DFT results

Calculations on a C atom (bonded to 2 H, O and C; one of 4 alike) of intact adsorbed Si(OEt)4 on dried a-SiO<sub>2</sub> with strained, exposed Si atoms and 1.4 free OH groups per nm² (θ = 0.69 nm⁻²) with r²SCAN ΔSCF on r²SCAN+rVV10 geometries (remark: not checked against measurements; one small patch, and a learned potential made the glass; the surface is metastable, as it has a lower form; at best metastable, as a reacted form is lower) yield a C 1s CLS relative to the free Si(OEt)4 molecule, C bound to 2 H, O and C of 0.39 eV, an initial-state part of the C 1s shift (relative to C bonded to 2 H, O and C in gaseous Si(OEt)4) of 1.29 eV and a final-state (screening) part of the C 1s shift (relative to C bonded to 2 H, O and C in gaseous Si(OEt)4) of -0.90 eV.
With r2SCAN, we obtain for the Co-Cl pair (Co on Cu's site and Cl on Cu's site) in Cu (Fm-3m) (108-site supercell) a d(Co–Cl) in the lowest-energy structure found of 2.37 Å.
Calculations on a vacancy of Si next to interstitial H in ZrSiO4 (I41/amd) (charge -3, atom: O with 2 Zr at 1.92 to 2.04 Å, 1.7 Å from the defect) with r²SCAN ΔSCF (remark: such values missed their lab check) yield an E<sub>B</sub>(O 1s) − E<sub>B</sub>(O 1s, perfect crystal) of -2.96 eV, an initial-state O 1s binding-energy shift with respect to the pristine crystal of -2.32 eV and a ΔE<sub>B</sub>(O 1s) due to final-state effects (vs. the pristine host) of -0.64 eV.
With r²SCAN ΔSCF on HSE06 geometries, we obtain for a Hf atom (bonded to 6 O at 1.92 to 2.23 Å; 3.0 Å from the defect's centre; 5.9 Å into the amorphous HfO2 from the other interface) at interstitial H (charge +1; 4.7 Å into the amorphous HfO2 from the interface) in a stack of amorphous HfO2 on amorphous Al2O3 (remark: atoms' shifts narrowly missed their lab check; one small model of the interface; the frozen core made Hf's shifts 21% too large in test molecules) a Hf 4f CLS vs. the same atom with the defect absent of 0.15 eV.